Simulation summary

compound & case & method & remark & result \\
\hline
reaction of adsorbed MoO2Br2 with adsorbed SiI3 to adsorbed MoO2Br and adsorbed SiBrI3 on Si-terminated hexagonal MoSi2(10-11) & - & harmonic transition-state theory on optB88-vdW//rev-vdW-DF2 & the same calculation in rev-vdW-DF2 missed its lab check on barriers; the surface itself rearranges; an adsorbate has partly split; close to its periodic image, so may depend on the cell's size; further bonds break past the saddle & common logarithm of the rate constant of the forward reaction in s⁻¹ per site, at 200 °C and unit coverages 0.9; common logarithm of the rate constant of the forward reaction in s⁻¹ per site, at 300 °C and unit coverages 2.9; common logarithm of the rate constant of the forward reaction in s⁻¹ per site, at 400 °C and unit coverages 4.3 \\
reaction Al(CH3)3Cl* + ZrCpCl2* → Zr(CH3)CpCl2* + Al(CH3)2Cl* on Al-terminated D023-ZrAl3(110) & - & harmonic transition-state theory on rev-vdW-DF2 & this method missed its lab check on barriers & common logarithm of the rate constant of the forward reaction in s⁻¹ per site, at 200 °C and unit coverages 0.8; common logarithm of the rate constant of the forward reaction in s⁻¹ per site, at 300 °C and unit coverages 2.7; common logarithm of the rate constant of the forward reaction in s⁻¹ per site, at 400 °C and unit coverages 4.1; 300 °C reverse rate constant per site at unit coverages, log10(k/s⁻¹) 2.4 \\
decomposition of surface-bound CH3OH to surface-bound CH2OH and H on Ru(0001) with 11.8 coadsorbed O atoms per nm² & simulation cell of 1.02 nm² in the surface plane & harmonic transition-state theory on optB88-vdW//rev-vdW-DF2 & the same calculation in rev-vdW-DF2 missed its lab check on clean surfaces' barriers; the barrier may be too high, as the path starts above the reactants' lowest state & log10(kf/s⁻¹) at 200 °C 0.0; log10(kf/s⁻¹) at 300 °C 2.2; log10(kf/s⁻¹) at 400 °C 3.8; 300 °C reverse rate constant per site at unit coverages, log10(k/s⁻¹) 8.2; log₁₀ of the reaction probability per gas-surface collision at 300 °C, without blocking by the layer -7.8 \\
the reaction RhCl(CO)* → Rh(CO)* + Cl* on Rh(100) & - & harmonic transition-state theory on r2SCAN+rVV10//rev-vdW-DF2 & the same calculation in rev-vdW-DF2 missed its lab check on barriers & log10(kf/s⁻¹) at 200 °C 11.0; log10(kf/s⁻¹) at 300 °C 11.2; log10(kf/s⁻¹) at 400 °C 11.3; 300 °C reverse rate constant per site at unit coverages, log10(k/s⁻¹) 10.4 \\